DFT-r2SCAN run on PtHf3S7Te (space group #160) finished: formation energy per atom = -1.29 eV/atom
WC run on ZrSc7Sb4 (space group I-42m) (remark: doubtful: it includes the strain energy of another functional's geometry) finished: formation energy per atom = -0.83 eV/atom
DFT-r2SCAN run on TaLaTe4 (space group #36) finished: formation energy per atom = -0.78 eV/atom
r2SCAN+D3(BJ) run on Cs2TeO4 (space group #139) finished: formation energy per atom = -1.50 eV/atom
r2SCAN+D3(BJ) run on Bi4Se4I3Cl (space group #8) finished: formation energy per atom = -0.65 eV/atom
DFT-r2SCAN run on Hf3Sc3Ru4Ga2 (space group I4/mmm) finished: formation energy per atom = -0.74 eV/atom
r2SCAN+SOC run on Ga2AgZr (space group #123) finished: formation energy per atom = -0.41 eV/atom
DFT-HSE06 run on AgV (space group #129) finished: formation energy per atom = 0.26 eV/atom
DFT-PBEsol run on AlGa2AsSe2S (space group #8) finished: formation energy per atom = -0.60 eV/atom
DFT-PBEsol run on Sc4PN3 (space group #221) finished: formation energy per atom = -1.59 eV/atom
DFT (LDA) run on ZrMo2CN2 (space group I4mm) (remark: doubtful: it includes the strain energy of another functional's geometry) finished: formation energy per atom = -0.82 eV/atom
SevenNet-0 (machine-learned potential) run on PbZn5 (space group #155) finished: formation energy per atom = 0.11 eV/atom
PET-OMAD-S (machine-learned potential) run on Zn2Pb3SeTe4 (space group #160) finished: formation energy per atom = -0.30 eV/atom
PET-OMat-S (machine-learned potential) run on YK2SbTe4 (space group #10) finished: formation energy per atom = -0.98 eV/atom
DFT (LDA) run on PdLaGe2Si (space group #107) finished: formation energy per atom = -0.77 eV/atom
r2SCAN-L run on Zn5Se2Te3 (space group #160) (remark: doubtful: it includes the strain energy of another functional's geometry) finished: formation energy per atom = -0.62 eV/atom
rVV10 run on LiHgBr3 (space group C2/m) finished: formation energy per atom = -1.08 eV/atom
MACE-MPA-0 (machine-learned potential) run on Ca3SiO (space group Imma) finished: formation energy per atom = -1.54 eV/atom
vdW-DF-C09 run on Co4RhFe (space group #38) (remark: doubtful: it includes the strain energy of another functional's geometry) finished: formation energy per atom = 0.05 eV/atom
DFT-HSE06 run on SnRb2BrCl3I2 (space group #42) finished: formation energy per atom = -1.36 eV/atom
DFT-PBEsol run on PdSrF6 (space group #166) finished: formation energy per atom = -2.34 eV/atom
DFT-r2SCAN run on Sn3SiS8 (space group #81) finished: formation energy per atom = -0.51 eV/atom
RPA@r2SCAN run on Se2S (space group #5) finished: formation energy per atom = 0.00 eV/atom
vdW-DF run on Hf4C3O (space group #65) finished: formation energy per atom = -1.55 eV/atom
DFT-PBEsol run on Sc2S (space group P-3m1) finished: formation energy per atom = -1.33 eV/atom
PET-OMat-S (machine-learned potential) run on Mg6LaZr (space group P4/mmm) finished: formation energy per atom = 0.00 eV/atom
DFT-r2SCAN run on PdP2O6 (space group Pmna) finished: formation energy per atom = -1.87 eV/atom
PBEsol+SOC run on PdAuLaGe2 (space group #119) (remark: doubtful: it includes the strain energy of another functional's geometry) finished: formation energy per atom = -0.78 eV/atom
DFT (LDA) run on MgCuAgSc (space group #216) (remark: doubtful: it includes the strain energy of another functional's geometry) finished: formation energy per atom = -0.24 eV/atom
DFT-HSE06 run on MgCuGa (space group I4mm) (remark: doubtful: it includes the strain energy of another functional's geometry) finished: formation energy per atom = -0.10 eV/atom
MACE-MPA-0 (machine-learned potential) run on KSr2InBr6 (space group R3) finished: formation energy per atom = -1.92 eV/atom
TPSS run on ZrN2O6F2 (space group P-3m1) (remark: doubtful: it includes the strain energy of another functional's geometry) finished: formation energy per atom = -0.81 eV/atom